Simulation summary

With r²SCAN+rVV10, we obtain for a shorted capacitor of polar (Pca21) HfO2 (001) between W(110) electrodes (8 cation planes thick, bcc W strained to fit the film, abrupt single-domain model, polarization counted from cubic fluorite, polarized from bottom to top, with one O moved from the film's outermost layer into the electrode at the bottom interface, one per 79 Å², neutral cell, planes counted from the interface that the polarization points away from) (remark: not checked against measurements) a local density of states at the Fermi energy in cation plane 7 of 0.0085 per eV per cation and a local density of states at the Fermi energy in cation plane 8 of 0.24 per eV per cation.

With harmonic transition-state theory on r²SCAN+rVV10//rev-vdW-DF2, we obtain for the decomposition of surface-bound MoF5 to surface-bound MoF4 and F on Mo(110) with 10.7 coadsorbed O atoms per nm² (cell cross-section 1.12 nm^2) (remark: the same calculation in rev-vdW-DF2 missed its lab check on clean surfaces' barriers; the layer has a lower arrangement that the search missed; the barrier may be too high, as the path starts above the reactants' lowest state; the layer rearranges into a higher form than its reference, and a lower one may exist; may be too fast, as any rise to the separated fragments isn't counted) a log10 of the reactive sticking probability at 300 °C, assuming no blocking by the layer of 0.0.

With r²SCAN+rVV10, we obtain for P on Zn's site in MgZnSe2 (P-4m2) (an ordered alloy) an unpaired-electron count n_unp at a net charge of +3 of 0.0, an unpaired-electron count n_unp at a net charge of +2 of 1, an unpaired-electron count n_unp at a net charge of +1 of 0.0, an unpaired-electron count n_unp at a net charge of 0 of 1, an unpaired-electron count n_unp at a net charge of -1 of 0.0 and an unpaired-electron count n_unp at a net charge of -2 of 1.

Calculations on Al vacancy (V_{Al}) diffusion in ScAl (Pm-3m, No. 221) (self-diffusion) with PBEsol on r²SCAN geometries (remark: not checked against measurements; the whole cell distorts, so it may depend on the cell's size; an upper bound; activation energies built on it missed their lab check) yield a migration barrier in all three dimensions of 2.57 eV.

Calculations on a nearest-neighbor Be_{Si}–Mg_{Si} pair in 4H-silicon carbide (both on k sites of Si, spin moment 0 μB in charge state -2 and 1 μB in charge state -3, metastable in charge state -3) with r2SCAN (remark: the spin is unsure; the pair isn't bound at some charges; such energies were too low in their lab check) yield a vertical transition energy for radiative electron capture, initial charge state -2 of 1.06 eV, a vertical photoionisation energy for electron release from charge state -3 of 1.60 eV, an E_em for hole capture at q = -3 (vertical, if radiative) of 1.00 eV and a vertical photoionization energy for hole emission from charge state -2 of 1.55 eV.

Calculations on V_O near the a-HfO2/a-In3GaZn2O8 interface (2.0 Å into the amorphous In3GaZn2O8 from interface 2, total charge 0, reaction: the O vacancy + H2 → 2 H on its cations) with HISS + transition-state theory with a kT/h prefactor (remark: one path at one site in one model; only one step of a longer route, starting from an intermediate; not checked against measurements) yield a log10(k_f/s⁻¹) with zero-point energy correction at 125 °C of 6.8, a log10(k_f/s⁻¹) with zero-point energy correction at 400 °C of 9.5, a decadic logarithm of the ZPVE-corrected rate constant of the reverse reaction in s⁻¹ at 125 °C of 2.0 and a decadic logarithm of the ZPVE-corrected rate constant of the reverse reaction in s⁻¹ at 400 °C of 6.7.

With RPBE//rev-vdW-DF2, we obtain for BH2OC(CH3)(CHC(CH3)(O)) adsorbed on Rh(100) (remark: the same calculation in rev-vdW-DF2 missed its lab check; a lower, chelated state may have been missed; some starts fell apart, so it may be short-lived) an adsorption energy ΔE_ads (exothermic negative) of -0.15 eV and a formation energy referenced to gas-phase BH3, H2O, CH4 and H2 of 4.49 eV.

Calculations on the surface reaction CoH(PF3)3_ads → CoH(PF3)2_ads + PF3_ads over Co(0001) with rev-vdW-DF2 (remark: this method puts whole depositions too far uphill) yield a ΔE_rxn (species adsorbed separately) of -0.06 eV.

Calculations on N hopping between interstitial positions in wurtzite beryllia (P6_3mc, No. 186) (path: the lowest for long-range travel, charge -3) with r2SCAN (remark: not checked against measurements) yield a migration energy barrier of 2.92 eV, a pressure derivative of the migration barrier, dE_m/dP of 3.7 Å^3, a ∂E_m/∂ε_biax in the (001) plane, tensile strain positive of -14 meV/%, a min. dE_m/dε over orientations (uniaxial stress ∥ [100], tensile ε > 0) of -44 meV/% and an upper limit over orientations of the slope of hopping barrier versus tensile strain, uniaxial loading along [100] of 53 meV/%.

Calculations on an S atom (in CH3O3S, which has no bond to the surface; bonded to 3 O and C) of reacted MeSO3H (split into CH3O3S (with no bond to the surface) and H (on N)) on (111) surface of TiN with a full NH overlayer where the next nitrogen layer would lie (adsorbed at a surface density of 1.08 × 10¹⁴ per cm²) with PBEsol ΔSCF on r²SCAN+rVV10 geometries (remark: its lab check passed, but had no case like this; an idealized termination; other products may be lower; the hole is probably overscreened in this small cell) yield a binding energy of the S 2p3/2 photoemission line (zero at the Fermi level, calibrated using one measured line) of 167.62 eV.

With r²SCAN-D4/SMD//B3LYP-D4, we obtain for the oxidation of the Si–Ge bond in SiH3-GeH3 (a cluster model of SiGe) by aqueous H2O2 in the presence of HF (3 more explicit waters, c(etchant) = 1 mol/L, etchant preassembled, oxidation in multiple steps) (remark: this method missed its lab check; the change with temperature is unreliable; ωB97M-V's barriers for Ge and SiGe are far above those from measured etch rates) a log10 of the per-bond transition state theory rate in s⁻¹ at 80 °C with 1 M preformed etchant complex of -1.9.

Calculations on one Br atom on suspended 1H-WS2 monolayer with a closest-spaced top–bottom pair of S vacancies (at the top of the permeation barrier) with RPBE-D3(0) on r²SCAN+rVV10 geometries (remark: bonds of the sheet break open; new bonds form within the sheet; an electronic state is unsure) yield a M_tot (spin) of 1 μB.

With LC-ωPBE-D3(BJ)/SMD//B3LYP-D4, we obtain for aqueous-phase Si–O bond scission in the SiO2 cluster model Si(OSiH3)(OH)F-OSiH3 by HF in the presence of HCl (explicit solvation by 3 extra waters, 1 molar etchant in preassociated form, associative channel) (remark: this method missed its lab check) a ΔG‡ at 25 °C (maximum rise in G from the reactants or any prior minimum) of 56.4 kJ mol⁻¹ and a log10 of the per-bond transition state theory rate in s⁻¹ at 25 °C with 1 M preformed etchant complex of 2.9.

With PBEsol on rescaled r²SCAN geometries, we obtain for interstitial C in NiSi (Pnma) (under 1 bar each of CH4 and H2, if no compound forms) (remark: not checked against measurements) a log10 of the equilibrium concentration of dissolved C in atoms per host atom at 100 °C of -49.8, a log10 of the equilibrium concentration of dissolved C in atoms per host atom at 400 °C of -25.3 and a log10 of the equilibrium concentration of dissolved C in atoms per host atom at 800 °C of -13.6.

With PBEsol, we obtain for the band of the antisymmetric W-F stretch of F bonded to W (one mode per cell) at the reacting site after the step WF5* → WF4* + F* (earlier: WF6 dissociates at its bond to F) on bare Ru(0001) surface (supercell cross-section 1.0 nm²) (remark: not checked against measurements; the product may have lower forms) an IR intensity per cell from the dynamic dipole normal to the surface of 0.8 km/mol.

Calculations on Pt(CH3)3Cp adsorbed on Si-terminated PtSi(011) (axes b < a < c) precovered with 5.7 I per nm² (1.58 nm² cell) with rev-vdW-DF2 yield a length of the longest Pt-C bond within the adsorbed species of 2.37 Å and a longest C-C bond length in the adsorbate of 1.44 Å.